At the HSE06 on r2SCAN geometries level, an O atom (bonded to 2 In and 1 Zn at 1.89 to 2.09 Å) in amorphous In-Zn-O with In:Zn = 5:1 (defect-free quenched configuration #5) (remark: such values missed their lab check; a learned potential made the glass) shows a quadrupole coupling C_Q of ¹⁷O of 5.67 MHz.